First-principles data

1. YLi$_{2}$NaAs$_{2}$ (P$\bar{3}$m1, #164): DFT-PBEsol bulk modulus 46 GPa
2. Al4SbAs3 (Pm-3m): DFT-PBEsol bulk modulus 81 GPa
3. CsClF6 (R-3m): DFT-PBEsol bulk modulus 10 GPa
4. NaLa2C3O9F (P-6m2): DFT-PBEsol bulk modulus 97 GPa
5. SnAuBaGe$_{2}$ (I4mm, #107): SevenNet-l3i5 (machine-learned potential) bulk modulus 55 GPa
6. CdCu$_{2}$Cl$_{4}$ (P$\bar{4}$2m, #111): GFN1-xTB (tight binding) bulk modulus 21 GPa
7. Cd2HgBe2Te5 (R3m): DFT-PBEsol bulk modulus 46 GPa
8. BaKAs (F$\bar{4}$3m, #216): DFT-PBEsol bulk modulus 24 GPa